tetragonal InAl2NAs2 [I-4m2], V_As^0, simulation box of 30 atoms
functional: LDA
theoretical gap between filled and empty levels: 0.000 eV

rhombohedral LiLa2FeO6 [R-3], Au_Li, 1 of 4 replaced
functional: HSE06
remark: not the ground state
theoretical gap between filled and empty levels: 1.781 eV
net spin moment of the cell: 14 μB
largest spin moment on one atom: 3.358 μB

trigonal Sn2PtS3Se3 [P3m1], P_Se (site 1 of 3), 1 of 12 replaced
functional: LDA
remark: doubtful: the moment doesn't fit the electron count, so bands are partly filled on this k-mesh
theoretical gap between filled and empty levels: 0.000 eV

rhombohedral InGaSSe [R3m], Co_In (next to 1 Ga and 3 S), x_Co = 25%
functional: r2SCAN+rVV10
remark: doubtful: the moment doesn't fit the electron count, so bands are partly filled on this k-mesh
theoretical gap between filled and empty levels: 0.000 eV

trigonal TiSn2PtS8 [P-3m1], Sb_S (site 2 of 4), 1 of 24 replaced
functional: LDA
theoretical gap between filled and empty levels: 0.000 eV

pyrite-type PbO2 [Pa-3], Bi substituting for Pb, 1 in 16
functional: vdW-DF-cx
theoretical gap between filled and empty levels: 0.000 eV

rhombohedral In4Ga3As4Sb3 [R3m], Te_As (next to 4 Ga), x_Te = 8.33%
functional: PBEsol
theoretical gap between filled and empty levels: 0.000 eV

α-calcium difluoride, Rh_Ca, 1 of 8 replaced
functional: HSE06
theoretical gap between filled and empty levels: 4.403 eV
net spin moment of the cell: 3 μB
largest spin moment on one atom: 2.616 μB

trigonal AlB2P3 [P3m1], V_Al^0 (site 2 of 2), simulation box of 36 atoms
functional: r2SCAN
theoretical gap between filled and empty levels: 0.000 eV

triclinic In4AlP2As3 [P1], V_In^0 (site 2 of 4), simulation box of 30 atoms
functional: HSE06
theoretical gap between filled and empty levels: 0.000 eV
largest spin moment on one atom: 0.343 μB

HgPo [P3121], Al substituting for Hg, 1 in 12
functional: HSE06
theoretical gap between filled and empty levels: 0.000 eV

trigonal HfSi2C3 [P3m1], Al_Si (site 4 of 4), x_Al = 6.25%
functional: HSE12s
theoretical gap between filled and empty levels: 0.000 eV

monoclinic ordered HfSe1.5Te0.5 [Cm], Cu_i^0, simulation box of 36 atoms
functional: LDA
theoretical gap between filled and empty levels: 0.000 eV

β-moly disilicide [P6222], Ir_Mo, 1 of 9 replaced
functional: PBEsol
theoretical gap between filled and empty levels: 0.000 eV

monoclinic CdHg2SeTe2 [Cm]
functional: r2SCAN
theoretical gap between filled and empty levels: 0.035 eV

triclinic Cd2Hg2Se3Te [P1], Ag_Hg (next to 2 Se and 2 Te), 1 of 8 replaced
functional: r2SCAN
theoretical gap between filled and empty levels: 0.000 eV